Within the RPA on the bulk modulus (on r²SCAN's orbitals), Sc3NiSi3 (C2/m) is found to have a RPA bulk modulus of 120 GPa. Within r²SCAN+rVV10, monoclinic K2Cu(C2O4)2·4H2O (P21/c) is found to have a density ρ of 2.30 g/cc, a formation energy ΔEcp relative to the most competing phases of 51 meV per atom and an energy of cohesion of 4.60 eV/atom. orthorhombic Ga2 Mg1 N4 Sn1 (Pmn21) was studied in HSE06, where its calculated VBM–CBM gap equals 2.57 eV. Within diffusion Monte Carlo on cohesion (with LDA's fixed nodes, against r²SCAN), hexagonal LiSrPO4 (lithium strontium phosphate) (P61) is found to have a ΔE_coh (DMC − DFT) of -0.05 eV/atom. LiAlGeSe4 (I-4) was studied in r²SCAN+rVV10, where its bulk modulus B0 equals 32 GPa. orthorhombic Ca2 H1 Sb1 (Cmcm) was studied in HSE06, where its calculated minimum direct band gap equals 1.89 eV. SrCa3O4 (Cmmm) was studied in r²SCANh, where its calculated minimum direct band gap equals 4.87 eV, its density ρ equals 3.87 g/cc and its formation energy ΔEcp relative to the most competing phases equals 29 meV per atom. Within r²SCAN+U, SrGa3Cr9O19 (P63/mmc) is found to have a bulk modulus B0 of 203 GPa. Within diffusion Monte Carlo on cohesion (with LDA's fixed nodes, against r²SCAN), orthorhombic Al2O3 (alumina) (Cmc21) is found to have a ΔE_coh (DMC − DFT) of 0.00 eV/atom. Within r2SCAN, Mg2ZnSeS2 (Cmc21) is found to have a calculated VBM–CBM gap of 3.38 eV. orthorhombic TiO(SO4) (titanyl sulfate) (Pnma) was studied in TASK, where its calculated offset of the lowest direct gap above the band gap from the TASK meta-GGA equals 0.00 eV. Within the RPA on formation and cohesion (on r²SCAN's orbitals), NiAs-type platinum monobismuthide (P63/mmc) is found to have an E_coh (RPA) of 4.32 eV/atom and a formation energy E_f at the RPA level of -0.273 eV/atom. hexagonal Ca1 Hg1 Sn1 (P63mc) was studied in r²SCAN+rVV10, where its density ρ equals 7.70 g/cc, its formation energy ΔEcp relative to the most competing phases equals -49 meV per atom, its energy of cohesion equals 2.75 eV/atom and its density of states at the Fermi level equals 0.11 per eV per atom. Within r²SCAN+rVV10, tetragonal O1 Sr2 Te1 (P4/nmm) is found to have a density ρ of 4.94 g/cc, a formation energy ΔEcp relative to the most competing phases of 1 meV per atom and an energy of cohesion of 4.85 eV/atom. K3Mn2F7 (I4/mmm) (transition: Néel) was studied in HSE06 fit to orders, Monte Carlo, where its Néel point from a fit to magnetic orders with the HSE06 hybrid functional equals 60 K. Measurements on it find a Néel temperature of 58 K. Within r2SCAN, the (010) face of monoclinic ordered AgTe0.5S1.5 (Cc) is found to have a surface energy σ of 0.28 J/m^2.